1. ordered Ba0.5Sr0.5TiO3 (P4mm, No. 99): r2SCAN (remark: doubtful) directionally averaged hole effective mass (harmonic mean) 1.203 m₀
2. laitakarite (Bi4Se3), Si replacing Bi (3-fold site), sublattice concentration 1/16: r2SCAN+rVV10 a-axis length 4.248 angstrom, c-axis lattice parameter 40.63 angstrom, mean dopant-site bond length (CN = 3) 2.679 angstrom, relative change in volume per atom -1.138 %
3. AgPbAsS3 (P21/c), (001) surface, 10.9 Å film: rev-vdW-DF2 (remark: doubtful: it includes the strain energy of another functional's geometry) surface energy per unit area 0.39 J m⁻²
4. barium indate (Pmm2, No. 25), neutral O monovacancy (site 4 of 4), cell size N_atoms = 36: r2SCAN mean radial shift ⟨Δr⟩ of the defect's first neighbours (negative if inward) -0.158 angstrom, max. displacement of host atoms 0.255 angstrom
5. TiNbRu2 (P4/mmm): PBEsol DOS within ~0.2 eV of E_F 0.806 states/eV per atom, Hill-averaged shear modulus G_H 83.05 GPa, VRH Young's modulus 223.8 GPa, elastic stiffness c11 368.0 GPa, elastic stiffness c12 170.0 GPa, elastic stiffness c13 196.4 GPa
6. potassium hexafluoroiridate(V) (R-3m, No. 166): HSE06 magnetic moment 0.25 μ_B/atom
7. MgRb2Cl2Br2 (I4/mmm, No. 139), neutral Br monovacancy, cell size N_atoms = 35: HSE06 calculated maximum gap around the Fermi energy 3.979 eV, calculated highest occupied to lowest unoccupied eigenvalue gap 0.870 eV, M_tot per cell 1 Bohr magnetons, largest atomic spin magnetic moment 0.068 Bohr magnetons
8. CoNi2AgAl4 (P4/mmm), neutral Ni vacancy, 32-atom cell: r2SCAN mean radial shift ⟨Δr⟩ of the defect's first neighbours (negative if inward) -0.028 angstrom, max. displacement of host atoms 0.035 angstrom
9. B-Nb2O5 (C2/c), Li substituting for Nb, 1 in 8: r2SCAN50 calculated highest occupied to lowest unoccupied eigenvalue gap 5.899 eV, M_tot per cell 4 Bohr magnetons, largest atomic spin magnetic moment 1.457 Bohr magnetons
10. AlPd6La2(10-11) surface (R-3m, No. 166), 9.6 Å thick: r2SCAN-L electron work function 3.67 eV
11. ordered W0.75Mo0.25Se0.75Te1.25 (P3m1, No. 156), Pt replacing W (next to 6 Se), sublattice concentration 1/9: optB88-vdW (remark: doubtful: it includes the strain energy of another functional's geometry) substitutional energy 2.30 eV
12. SnMgAt4, two-dimensional crystal: r2SCAN electron affinity χ 3.36 eV
13. Pb4Ag3LiTe4F4 (I-42m, No. 121): HSE06 enthalpy of mixing ΔH_mix from the P4/nmm end members AgPbTeF and LiPbTeF -2.799 meV/atom
14. GaHg2CsSe4(010) surface (I222, No. 23), 12.4 Å thick: PBEsol electron affinity χ 4.00 eV
15. CaZnSi (P63/mmc), neutral Zn vacancy, 24-atom cell: r2SCAN DOS within ~0.4 eV of E_F 0.219 states/eV per atom
16. Al2InNAs2, (11-20) thin film, thickness ≈ 8 Å, indices referred to the ordered cell: HISS electron affinity χ 4.03 eV